First-principles data

vdW-DF run on D019 WIr3, Mn substituting for W, 25% Mn doping finished: density of electronic states g(E) within roughly 0.4 eV on either side of the Fermi level = 0.647 states/eV per atom, spin polarization ratio near the Fermi energy = 26.75 %, total magnetic moment per cell = 3.233 Bohr magnetons, largest on-site spin moment = 3.268 Bohr magnetons
HSE06 hybrid DFT run on Ru2Co2NiSi10, thin film exposing the (110) face, thickness: approx. 9 Å, indexing: ordered cell, substitution: W for outermost Co finished: computed VBM–CBM gap = 0.00 eV